First-principles data

Q: What does HSE06 give for Pb substituting for Al (site 2 of 3) in Al3As4Ga (space group P3m1, trigonal) (sublattice concentration 1/12)?
A: The substitutional energy is 2.38 eV.

Task: estimate the r²SCAN+rVV10 result for Mn substituting for Mo in Fe4MoPt (space group F-43m, cubic) (sublattice concentration 1/4) (remark: doubtful).
Answer: substitutional energy 0.17 eV

Task: estimate the PBEsol result for Mn substituting for Ru in Ba2MgO6Ru (space group Fm-3m, cubic) (sublattice concentration 1/4) (remark: not the ground state).
Answer: substitutional energy -0.96 eV

Task: estimate the optB86b-vdW result for Bi substituting for Zr in SZr (space group P4/nmm, tetragonal) (sublattice concentration 1/16) (remark: doubtful: it includes the strain energy of another functional's geometry).
Answer: substitutional energy 3.53 eV